Simulation summary

monoclinic AgAuCu4 (C2/m) (-1.5% strain along [010], no Poisson relaxation) was studied in r2SCAN, where its density of states within about 0.4 eV of the Fermi energy equals 0.265 states/eV per atom, its strain energy Es equals 1.899 meV per atom and its axial stress under uniaxial loading (tensile positive) equals -2.693 GPa.

Nb3Co8Pt (P3m1) was studied in PBEsol, where its density of states within about 0.4 eV of the Fermi energy equals 1.320 states/eV per atom, its degree of spin polarisation around EF equals -7.15 % and its largest atomic spin magnetic moment equals 0.647 μ_B.

Within BEEF-vdW, trigonal Co6NiTa2Ti2 (P3m1) is found to have a density of states within about 0.4 eV of the Fermi energy of 0.971 states/eV per atom.

Within HLE17, monoclinic TaV2Rh3Ni6 (C2/m) (+4.5% (100) biaxial strain) is found to have a density of states within about 0.4 eV of the Fermi energy of 1.035 states/eV per atom.

Within LAK, rhombohedral Ti3Nb2V2N7 (R3m) is found to have a density of states within about 0.4 eV of the Fermi energy of 0.567 states/eV per atom.

Within r2SCAN, monoclinic Y5Se7 (C2/m) is found to have a density of states within about 0.4 eV of the Fermi energy of 0.200 states/eV per atom.

Ta2V2Si4As3P (I4mm) was studied in HSE06, where its density of states within about 0.4 eV of the Fermi energy equals 0.168 states/eV per atom.

orthorhombic In2SnSe (Pmn2_1) was studied in r2SCAN (remark: doubtful), where its density of states within about 0.4 eV of the Fermi energy equals 0.122 states/eV per atom.

Within HSE06+D3(BJ), orthorhombic TaW3S4Se4 (Imm2) (-0.8% (010) biaxial strain) is found to have a density of states within about 0.4 eV of the Fermi energy of 0.207 states/eV per atom, a strain energy Es of 2.147 meV per atom and a half-trace of the in-plane stress tensor (compression negative) of -2.433 GPa.

tetragonal Pt12In2AlGa (I4/mmm) was studied in r2SCAN, where its density of states within about 0.4 eV of the Fermi energy equals 0.601 states/eV per atom.

tetragonal Ni12AlP3 (P4/mmm) (-1.6% (100) biaxial strain) was studied in PBEsol, where its density of states within about 0.4 eV of the Fermi energy equals 0.726 states/eV per atom, its strain energy Es equals 5.600 meV per atom and its half-trace of the in-plane stress tensor (compression negative) equals -5.509 GPa.

Within r2SCAN, tetragonal UAuSb2 (P4/nmm) (+1% (001) biaxial strain) is found to have a density of states within about 0.4 eV of the Fermi energy of 0.709 states/eV per atom, a degree of spin polarisation around EF of 12.45 % and a largest atomic spin magnetic moment of 2.461 μ_B.

orthorhombic Cd4N2Se (Cmcm) was studied in LDA, where its density of states within about 0.4 eV of the Fermi energy equals 0.111 states/eV per atom.

tetragonal La2Cu2S5 (P4_2/m) was studied in HSEsol, where its density of states within about 0.4 eV of the Fermi energy equals 0.256 states/eV per atom.

Within PBEsol, orthorhombic MoSi2 (Pnma) is found to have a density of states within about 0.4 eV of the Fermi energy of 0.112 states/eV per atom.

rhombohedral Sn3Si3C8 (R3m) (under an applied pressure of 4.5 GPa) was studied in GAM, where its density of states within about 0.4 eV of the Fermi energy equals 0.035 states/eV per atom.

Ni5Al6 (Immm) was studied in MVS, where its density of states within about 0.4 eV of the Fermi energy equals 0.393 states/eV per atom.

hexagonal NbTe2 (P6_3/mmc) was studied in r2SCAN, where its density of states within about 0.4 eV of the Fermi energy equals 0.633 states/eV per atom.

Within PBEsol, Au2InPd7Sn2 (Cm) (at 20 GPa) is found to have a density of states within about 0.4 eV of the Fermi energy of 0.381 states/eV per atom.

Within r2SCAN+SOC, cubic Co2P (Fm-3m) is found to have a density of states within about 0.4 eV of the Fermi energy of 0.590 states/eV per atom.

TiAg (Imma) was studied in HSE06, where its density of states within about 0.4 eV of the Fermi energy equals 0.663 states/eV per atom, its degree of spin polarisation around EF equals 9.51 % and its largest atomic spin magnetic moment equals 1.521 μ_B.

Within r2SCAN, orthorhombic PuRu2Si2 (Fmmm) (+1.2% (001) biaxial strain) (remark: not the ground state) is found to have a density of states within about 0.4 eV of the Fermi energy of 0.672 states/eV per atom, a largest atomic spin magnetic moment of 4.945 μ_B, a strain energy Es of 4.670 meV per atom and a half-trace of the in-plane stress tensor (compression negative) of 3.884 GPa.

Within r2SCAN+SOC, trigonal TaNb6WC4 (P3m1) (+1% (0001) biaxial strain) is found to have a density of states within about 0.4 eV of the Fermi energy of 0.384 states/eV per atom.

orthorhombic W2Co2Ni3 (Cmmm) (spin spiral, turn angle 120°) was studied in LDA, where its density of states within about 0.4 eV of the Fermi energy equals 1.421 states/eV per atom, its largest atomic spin magnetic moment equals 0.273 μ_B and its ΔE with respect to the parallel-spin start equals 61.71 meV per Co atom.